First-principles data

Σ11 (332)[1-10] symmetric tilt grain boundary in rock-salt TaC by r²SCAN + Landauer transport (remark: this method missed its lab check on pure metals' clean boundaries; a lower structure may exist; may not be converged) → specific resistance 1.93 fΩ m², ⟨R⟩, average electron reflection probability 68.6 %, areal Landauer conductance 0.3560 ×10¹⁵ S/m²